A substitutional Ga impurity at the Ti site in orthorhombic TiSi₂ (titanium disilicide) (Fddd, orthorhombic) (chemical-potential range limited by precipitation of the pure elements or by vacancies forming spontaneously, without other compounds as competing phases) was studied in PBEsol on r2SCAN geometries (remark: not checked against measurements), where its defect formation energy of dissolved Ga, Ti-rich chemical potentials, bulk Ga reference equals 3.84 eV and its defect formation energy of dissolved Ga, Si-rich chemical potentials, bulk Ga reference equals 1.84 eV.

One H2 molecule in SiO₂ in the amorphous state (lowest-energy interstitial site of one cell, centre 3.12 Å from the nearest pristine host atom, shortest contact with the host H···O 2.80 Å) was studied in rev-vdW-DF2 on r2SCAN+rVV10 geometries (remark: not checked against measurements; a learned potential made the glass), where its binding energy of the dissolved species in the host (free gas as zero, negative if bound) equals -0.12 eV.

interstitially incorporated Ag in amorphous Na₂Si₂O₅ (total charge +1, EF halfway between the band edges, sample mean over cells with the metal at each cell's lowest-energy site) was studied in HSE06 on r2SCAN geometries (remark: not checked against measurements; a learned potential made the glass), where its E_sol vs. isolated Ag atom equals -1.20 eV.

Within r2SCAN, the Ru interstitial in hexagonal TaN (tantalum(III) nitride) (P6̄m2, hexagonal) (remark: not checked against measurements) is found to have a heat of solution of Ru from bulk ruthenium of 11.56 eV.

Within r2SCAN, interstitially incorporated Ru in amorphous MgSiO₃ (total charge +4, EF halfway between the band edges, sample mean over cells with the metal at each cell's lowest-energy site) (remark: not checked against measurements; a learned potential made the glass) is found to have a heat of solution relative to bulk Ru of 7.42 eV and an E_sol vs. isolated Ru atom of 1.15 eV.

an extra Cu atom in methyl-doped organosilicate glass (SiCOH) at one CH3 to three Si (total charge -1, EF halfway between the band edges, sample mean over cells with the metal at each cell's lowest-energy site) was studied in r2SCAN+rVV10 on r2SCAN geometries (remark: not checked against measurements; the glass is a bond-switching model), where its heat of solution relative to bulk Cu equals 4.39 eV and its E_sol vs. isolated Cu atom equals 0.26 eV.

Within optB86b-vdW on r2SCAN geometries, substitutional W in cubic Ta (elemental tantalum) (Im3̄m, cubic) (remark: not checked against measurements) is found to have a heat of solution of W from bulk tungsten of -0.17 eV.

Pd on Ti's site in TiN (Fm-3m) was studied in RPBE on r2SCAN geometries (remark: not checked against measurements), where its solution energy of Pd relative to bulk Pd and bulk Ti equals 5.81 eV.

Within PBEsol on r2SCAN geometries, substitutional Mo in cubic Cu (copper) (Fm3̄m, cubic) (remark: not checked against measurements) is found to have a heat of solution of Mo from bulk molybdenum of 1.84 eV.

Within r2SCAN, interstitially incorporated Sn in amorphous SiO₂ (total charge +2, EF halfway between the band edges, sample mean over cells with the metal at each cell's lowest-energy site) (remark: not checked against measurements; a learned potential made the glass) is found to have a heat of solution relative to bulk Sn of 2.83 eV and an E_sol vs. isolated Sn atom of -0.30 eV.

Within HSE06 on r2SCAN geometries, an isolated K atom dissolved interstitially in a-C:H (H atomic fraction 36%) (total charge +1, EF halfway between the band edges, sample mean over cells with the metal at each cell's lowest-energy site) (remark: not checked against measurements; the glass is a bond-switching model; the glass settled further in some cells) is found to have an E_sol vs. isolated K atom of -0.96 eV.

Within r2SCAN+rVV10 on rescaled r2SCAN geometries, Cl trapped at a vacancy of Ru in RuAl (Pm-3m) (Cl next to 8 Al and 3 Ru, including the vacancy's formation, Cl taken from HCl with release of H2, removed Ru referred to the pure element) (remark: not checked against measurements) is found to have a solution energy without ZPE correction of 3.72 eV and a dissolution energy with r2SCAN zero-point correction of 3.70 eV.

A substitutional Mo impurity at the Zr site in hexagonal ZrB₂ (zirconium boride) (P6/mmm, hexagonal) (chemical-potential range limited by precipitation of the pure elements or by vacancies forming spontaneously, without other compounds as competing phases) was studied in RPBE on r2SCAN geometries (remark: not checked against measurements; may not be converged with the cell's size), where its defect formation energy of dissolved Mo, Zr-rich chemical potentials, bulk Mo reference equals 2.33 eV and its defect formation energy of dissolved Mo, B-rich chemical potentials, bulk Mo reference equals -0.66 eV.

Within r2SCAN, interstitially incorporated Mo in amorphous Ru₅₀Ti₅₀ (relaxation started from the biggest holes in the network, averaged over sites) (remark: not checked against measurements; a learned potential made the glass; the glass settled further at some sites) is found to have a heat of solution relative to bulk Mo of 0.57 eV.

Within PBE0-D3(BJ) on r2SCAN+rVV10 geometries, one HF molecule in amorphous silicon oxycarbide with 9% C and no H (modelled as Si42C10O64) (at one cell's lowest site, centred 2.51 Å from the nearest atom of the undisturbed glass, closest contact H to O 1.59 Å) (remark: not checked against measurements; the glass is a bond-switching model; for the intact gas, which may also react with the glass) is found to have a binding energy of the dissolved species in the host (free gas as zero, negative if bound) of -0.52 eV.

The bound H–vacancy pair, with the vacancy on the Zr site, in cubic ZrN (zirconium(III) nitride) (Fm3̄m, cubic) (H neighboring 1 N, incl. Zr vacancy formation, μ_H from H₂(g), μ_Zr from pure Zr) was studied in RPBE on rescaled r2SCAN geometries (remark: not checked against measurements), where its solution energy without ZPE correction equals 3.09 eV and its dissolution energy with r2SCAN zero-point correction equals 3.23 eV.

Within r2SCAN+rVV10 on rescaled r2SCAN geometries, the bound I–vacancy pair, with the vacancy on the Al site, in tetragonal CuAl₂ (copper dialuminide) (I4/mcm, tetragonal) (I with 4 Cu and 11 Al neighbors, incl. vacancy formation, μ_I from HI with H₂ released, μ_Al from pure Al) (remark: not checked against measurements) is found to have a solution energy without ZPE correction of 2.61 eV and a dissolution energy with r2SCAN zero-point correction of 2.63 eV.

an extra Mo atom in amorphous Si4O5N2 (charge +2, Fermi level at mid-gap, mean over cells' lowest sites) was studied in r2SCAN+rVV10 on r2SCAN geometries (remark: not checked against measurements; a learned potential made the glass), where its heat of solution relative to bulk Mo equals 4.48 eV and its E_sol vs. isolated Mo atom equals -1.51 eV.

Within RPBE on r2SCAN geometries, Ag on N's site in Ti2N (P42/mnm) (remark: not checked against measurements) is found to have a heat of solution of silver (references: bulk Ag, N₂) of 8.34 eV.

Within r2SCAN+rVV10 on rescaled r2SCAN geometries, the bound F–vacancy pair, with the vacancy on the Mo site, in cubic Mo₃Al (Pm3̄n, cubic) (F neighboring 1 Al and 2 Mo, vacancy creation included, reference states: F₂(g) for added F, elemental molybdenum for removed Mo) (remark: not checked against measurements) is found to have a solution energy without ZPE correction of 1.30 eV and a dissolution energy with r2SCAN zero-point correction of 1.32 eV.

One Ne atom in H₁₂Si₁₀₈ model of a-Si:H with 10% H (lowest-energy interstitial site of one cell, centre 2.9 Å from the nearest pristine host atom, shortest contact with the host Ne···Si 2.96 Å) was studied in r2SCAN on r2SCAN+rVV10 geometries (remark: not checked against measurements; a learned potential made the glass), where its binding energy of the dissolved species in the host (free gas as zero, negative if bound) equals 0.19 eV.

Within PBEsol on rescaled r2SCAN geometries, the O interstitial in cubic Mo₃Si (trimolybdenum silicide) (Pm3̄n, cubic) (minimum-energy position, for H₂O decomposing to dissolved O and free H₂) (remark: not checked against measurements) is found to have a solution energy without ZPE correction of 3.17 eV and a dissolution energy with r2SCAN zero-point correction of 2.98 eV.

A substitutional Mo impurity at the Si site in hexagonal Ti₅Si₃ (pentatitanium trisilicide) (P6₃/mcm, hexagonal) (chemical-potential range limited by precipitation of the pure elements or by vacancies forming spontaneously, without other compounds as competing phases) was studied in r2SCAN (remark: not checked against measurements), where its defect formation energy of dissolved Mo, Ti-rich chemical potentials, bulk Mo reference equals 1.03 eV and its defect formation energy of dissolved Mo, Si-rich chemical potentials, bulk Mo reference equals 3.20 eV.

A substitutional Cu impurity at the Al site in tetragonal TiAlN₂ (I4₁/amd, tetragonal) (atomically ordered alloy) was studied in optB86b-vdW on r2SCAN geometries (remark: not checked against measurements), where its solution energy of Cu relative to bulk Cu and bulk Al equals 3.14 eV.

an isolated Ru atom dissolved in borosilicate glass (B/Si = 4/15) (total charge +2, EF halfway between the band edges, sample mean over cells with the metal at each cell's lowest-energy site) was studied in PBEsol on r2SCAN geometries (remark: not checked against measurements; the glass is a bond-switching model; this method may prefer other sites), where its heat of solution relative to bulk Ru equals 7.85 eV and its E_sol vs. isolated Ru atom equals 0.08 eV.

The bound Cl–vacancy pair, with the vacancy on the C site, in cubic TaC (tantalum(IV) carbide) (Fm3̄m, cubic) (Cl with 6 Ta and 12 C neighbors, incl. vacancy formation, μ_Cl from HCl with H₂ released, μ_C from pure C) was studied in r2SCAN+rVV10 on rescaled r2SCAN geometries (remark: not checked against measurements), where its solution energy without ZPE correction equals 3.97 eV and its dissolution energy with r2SCAN zero-point correction equals 3.98 eV.

Within DD-PBE0 on r2SCAN geometries, an extra Al atom in amorphous TeO2 (charge +3, Fermi level at mid-gap, mean over cells' lowest sites) (remark: not checked against measurements; a learned potential made the glass) is found to have an E_sol vs. isolated Al atom of -8.94 eV.

Within DD-PBE0 on r2SCAN geometries, a single Al impurity atom in fluorosilicate glass (FSG) (SiOF) with 7% F (total charge +1, EF halfway between the band edges, sample mean over cells with the metal at each cell's lowest-energy site) (remark: not checked against measurements; the glass is a bond-switching model) is found to have an E_sol vs. isolated Al atom of -2.64 eV.

One NH3 molecule in phosphosilicate glass (PSG) with P:Si = 1:8 (Si₃₂P₄O₇₄ model) (lowest-energy interstitial site of one cell, centre 2.26 Å from the nearest pristine host atom, shortest contact with the host N···Si 2.00 Å) was studied in PBE0-D3(BJ) on r2SCAN+rVV10 geometries (remark: not checked against measurements; the glass is a bond-switching model), where its binding energy of the dissolved species in the host (free gas as zero, negative if bound) equals -0.78 eV.

an extra Ru atom in amorphous LaAlO3 (charge +4, Fermi level at mid-gap, mean over cells' lowest sites) was studied in r2SCAN (remark: not checked against measurements; a learned potential made the glass), where its heat of solution relative to bulk Ru equals 4.45 eV and its E_sol vs. isolated Ru atom equals -1.83 eV.

Within optB86b-vdW on r2SCAN geometries, substitutional W in hexagonal Ru (elemental ruthenium) (P6₃/mmc, hexagonal) (remark: not checked against measurements) is found to have a heat of solution of W from bulk tungsten of -0.28 eV.

Within r2SCAN+rVV10 on r2SCAN geometries, one extra Sb atom in porous carbon-doped silicon oxide (SiCOH) with two methyl groups for each three Si (total charge +2, EF halfway between the band edges, sample mean over cells with the metal at each cell's lowest-energy site) (remark: not checked against measurements; the glass is a bond-switching model) is found to have a heat of solution relative to bulk Sb of 5.63 eV and an E_sol vs. isolated Sb atom of 2.84 eV.